First-principles data

PET-MAD-S 1.6 (machine-learned potential) predicts that CaZnGa3 (I-4m2) has a formation energy of -0.43 eV/atom.

HSE06 predicts that tetragonal HfNb<sub>2</sub>O<sub>4</sub> (I4<sub>1</sub>/amd, #141) (at the lattice parameters of HfV<sub>2</sub>O<sub>4</sub>) has a calculated band gap of 0.00 eV.

HSE06 predicts that rhombohedral SrPdCuZn (R3m, #160) has a formation energy of -0.45 eV/atom.

PBEsol gives delafossite CuAlO2 (R-3m) (-0.8% uniaxial strain along [11-20]) an energy relative to the unstrained cell of 0.548 meV/atom and a uniaxial stress, positive in tension of -2.232 GPa.

r2SCAN+D3(BJ) gives monoclinic LuScCCl<sub>2</sub> (P2/m, #10) a volume of 19.0 Å³/atom.

PBEsol gives tetragonal ordered Ga<sub>0.2</sub>Al<sub>0.8</sub>Sb (I-4m2, #119) (remark: without LO-TO splitting) a highest zone-center phonon frequency of 334 cm-1.

MACE-MPA-0 (machine-learned potential) predicts that Ti2SiO (R3m) (remark: doubtful: it relaxed to a cell whose proportions differ from the given one's by over 8%) has an elastic constant C44 of 51.08 GPa, a Poisson's ratio (Hill average) of 0.365, a longitudinal speed of sound in a polycrystal of 7.321 km/s, a transverse speed of sound in a polycrystal of 3.378 km/s and an elastic Debye temperature of 490.9 K.

PBEsol gives Ba2SrH3O3Br3 (R3) (+2% uniaxial strain along [11-20]) a calculated smallest direct gap of 4.055 eV.